H9 P1 Si3 (space group P2$_1$/c) by r2SCAN+rVV10 -> energy separation between the two highest valence bands 0.00 eV
Mg9Si5 (space group R-3c) by DFT (r2SCAN) -> energy separation between the two highest valence bands 0.24 eV
KCaGeCl5 (space group C2/c) by r2SCAN+rVV10 -> energy separation between the two highest valence bands 0.08 eV
bismuth gallium fluoride BiGaF$_6$ (space group R$\bar{3}$) by DFT (r2SCAN) -> energy separation between the two highest valence bands 1.37 eV
MoSb2O6 (space group P-1) by DFT (r2SCAN) -> energy separation between the two highest valence bands 0.05 eV
AcTc2O8Br (space group C2/m) by DFT (r2SCAN) -> energy separation between the two highest valence bands 0.00 eV
Ac3Ta2N5S2 (space group I4/mmm) by DFT (r2SCAN) -> energy separation between the two highest valence bands 0.00 eV
francium lithium hafnium telluride Fr$_2$Li$_2$HfTe$_4$ (space group C222) by r2SCAN+rVV10 -> energy separation between the two highest valence bands 0.61 eV
thallium tin fluoride Tl$_2$SnF$_4$ (space group P2$_1$/m) by DFT (r2SCAN) -> energy separation between the two highest valence bands 1.00 eV
Rb2 S3 Si1 (space group C2/m) by r2SCAN+rVV10 -> energy separation between the two highest valence bands 0.00 eV
sodium cobalt silver hydride Na$_2$CoAgH$_6$ (space group P$\bar{3}$m1) by DFT (r2SCAN) -> energy separation between the two highest valence bands 0.00 eV
lithium barium tin sulfide Li$_2$BaSnS$_4$ (space group I$\bar{4}$2m) by DFT (r2SCAN) -> energy separation between the two highest valence bands 0.32 eV
C$_{17}$H$_{23}$Cl$_2$N$_3$O$_2$Zn (space group P1) by r2SCAN+rVV10 -> energy separation between the two highest valence bands 0.10 eV
strontium hafnium sulfide SrHfS$_3$ (space group Pmc2$_1$) by DFT (r2SCAN) -> energy separation between the two highest valence bands 0.00 eV
Ba3 H2 O5 Y2 (space group Imm2) by DFT (r2SCAN) -> energy separation between the two highest valence bands 0.07 eV
Au1 Cl1 I2 Rb4 (space group P2/m) by r2SCAN+rVV10 -> energy separation between the two highest valence bands 0.19 eV
K3TmV2O8 (space group P-3m1) by DFT (r2SCAN) -> energy separation between the two highest valence bands 0.00 eV
cesium samarium tin sulfide CsSmSnS$_3$ (space group P2$_1$/m) by r2SCAN+rVV10 -> energy separation between the two highest valence bands 0.91 eV
potassium magnesium oxide K$_2$Mg$_2$O$_3$ (space group P2$_1$/c) by DFT (r2SCAN) -> energy separation between the two highest valence bands 0.00 eV
indium niobium oxide InNb$_3$O$_9$ (space group P2$_1$) by DFT (r2SCAN) -> energy separation between the two highest valence bands 0.00 eV
O4 Se3 Tc1 (space group Pm) by r2SCAN+rVV10 -> energy separation between the two highest valence bands 0.58 eV
ordered Mg$_{0.5}$Hg$_{0.5}$Se (space group Pmn2$_1$) by r2SCAN+rVV10 -> energy separation between the two highest valence bands 0.19 eV
C$_{14}$H$_{20}$BN (space group P2$_1$/m) by r2SCAN+rVV10 -> energy separation between the two highest valence bands 0.10 eV
B4 Fr2 O9 Si1 (space group C2) by DFT (r2SCAN) -> energy separation between the two highest valence bands 0.40 eV